First-principles data

With TM, we obtain for Ag3Pt6Ir [P3m1, no. 156] (remark: doubtful) an electronic density of states near the Fermi level (within about 0.2 eV) of 1.022 states/eV per atom.
With DFT-LDA, we obtain for Sc5GaTe4 [I4/m] (at 1 GPa) an electronic density of states near the Fermi level (within about 0.2 eV) of 0.525 states/eV per atom.
Calculations on Ti2FePt [P4/mmm] with mBEEF yield an electronic density of states near the Fermi level (within about 0.2 eV) of 0.833 states/eV per atom and an average band velocity magnitude at E_F of 2.734 10⁵ m/s.
Calculations on PbCo2Nb [Fm-3m, no. 225] (on the lattice of NbCo2Sn) with HSE06 hybrid DFT yield an electronic density of states near the Fermi level (within about 0.2 eV) of 0.205 states/eV per atom, a DOS spin polarization near E_F of 98.05 % and a largest on-site spin moment of 1.564 μB.
With DFT (PBEsol), we obtain for IrRe3 [Pm-3m, no. 221] (+2% biaxial strain in the (001) plane) an electronic density of states near the Fermi level (within about 0.2 eV) of 0.758 states/eV per atom, an average band velocity magnitude at E_F of 5.338 10⁵ m/s and an avg. in-plane stress (+ = tension) of 10.75 GPa.
With HSE06 hybrid DFT, we obtain for Sn2TaS2Se4 [P3m1, no. 156] an electronic density of states near the Fermi level (within about 0.2 eV) of 0.190 states/eV per atom.
With PBEsol+SOC, we obtain for NiMnYP2 [I-4m2, no. 119] an electronic density of states near the Fermi level (within about 0.2 eV) of 0.753 states/eV per atom.
With optPBE-vdW, we obtain for SeTe [C2/m, no. 12] (+2% biaxial strain in the (001) plane, other dimensions held) an electronic density of states near the Fermi level (within about 0.2 eV) of 0.371 states/eV per atom, an average band velocity magnitude at E_F of 6.829 10⁵ m/s, a strain energy of 6.057 meV per atom and an avg. in-plane stress (+ = tension) of 1.473 GPa.